{"compound": "[NbO(NH3)(OH)3(H2O)]⁰(aq)", "system": "distorted octahedral singlet complex", "method": "B3LYP-D4/C-PCM with no outer waters", "Nb–N(NH3) distance [angstrom]": 2.335, "Nb–O bond length for the oxo ligand [angstrom]": 1.735, "shortest bond distance r(Nb–OH) [angstrom]": 1.968, "longest Nb–OH bond [angstrom]": 1.993, "Nb–O(H2O) bond length [angstrom]": 2.453}